Computed values

At the TASK level, RbNbCl$_{6}$ (R$\bar{3}$, no. 148) (remark: doubtful) shows a hole effective mass (harmonic mean over directions) of 3.581 m_0.

At the r²SCAN level, MgCu$_{2}$SiTe$_{4}$ (Pmn2$_{1}$, no. 31) shows a hole effective mass (harmonic mean over directions) of 0.359 m_0.

According to r²SCAN, Ga3Al2P3Sb2 (Imm2) has a hole effective mass (harmonic mean over directions) of 0.216 m_0.

According to LDA, a two-dimensional crystal of Bi$_{2}$STeI$_{2}$ (Pm, no. 6) (2 ML) has a hole effective mass (harmonic mean over directions) of 0.723 m_0.

According to r²SCAN, BeCdSn$_{2}$As$_{4}$ (I$\bar{4}$, no. 82) has a hole effective mass (harmonic mean over directions) of 0.097 m_0.

At the r2SCAN+D4 level, Cs$_{2}$Ga$_{2}$As$_{2}$O (C2/m, no. 12) (remark: doubtful) shows a hole effective mass (harmonic mean over directions) of 0.505 m_0.

At the EV93 level, MgCdZnS$_{3}$ (P6$_{3}$mc, no. 186) shows a hole effective mass (harmonic mean over directions) of 0.740 m_0.

According to HLE16, BeCdSe$_{2}$ (I$\bar{4}$2d, no. 122) has a hole effective mass (harmonic mean over directions) of 0.587 m_0.

At the GGA-PBEsol level, ZrGeO$_{4}$ (I4$_{1}$/amd, no. 141) shows a hole effective mass (harmonic mean over directions) of 2.344 m_0, a polycrystalline shear modulus in the Voigt-Reuss-Hill approximation of 84.41 GPa, an E$_{VRH}$ of 222.7 GPa, a stiffness matrix element C11 of 354.7 GPa and a stiffness matrix element C12 of 79.62 GPa.

According to GAM, InGaAlP$_{3}$ (Cmc2$_{1}$, no. 36) has a hole effective mass (harmonic mean over directions) of 0.374 m_0.

At the OFR2 level, ordered AgGaS$_{0.5}$Te$_{1.5}$ (C2, no. 5) shows a hole effective mass (harmonic mean over directions) of 0.192 m_0.

At the r²SCAN level, AgAlSeS (I2$_{1}$2$_{1}$2$_{1}$, no. 24) shows a hole effective mass (harmonic mean over directions) of 1.043 m_0.

According to GGA-PBEsol, BaAl$_{4}$O$_{7}$ (P6$_{3}$/m, no. 176) (remark: doubtful) has a hole effective mass (harmonic mean over directions) of 3.608 m_0.

At the r²SCAN level, RbKSe$_{5}$ (Cm, no. 8) shows a hole effective mass (harmonic mean over directions) of 0.504 m_0.

According to r²SCAN, KHSe3 (P-1) has a hole effective mass (harmonic mean over directions) of 0.564 m_0.

According to GGA-PBEsol, Ti2N2O (Cmc21) (remark: doubtful) has a hole effective mass (harmonic mean over directions) of 1.923 m_0.